Calculated properties

Compound  System  Method  Remark  Transition-state energy relative to the separately adsorbed reactants [eV]
the reaction Mo((CH3)3CN)2(N(CH3)2)2* + O* → Mo((CH3)3CN)2(CH3NCH2)(N(CH3)2)* + OH* on Mo(110) precovered with 4.6 O per nm²  1.75 nm² cell  r2SCAN+rVV10//rev-vdW-DF2  the same calculation in rev-vdW-DF2 missed its lab check on clean surfaces' barriers  1.64
reaction Ru(C6H6)* + O* → Ru* + cyclo[CH(O)CHCHCHCHCH]* on Ru(10-15)  -  RPBE//rev-vdW-DF2  the saddle is only one stage's, and another may be higher; DFT didn't follow the whole path  2.60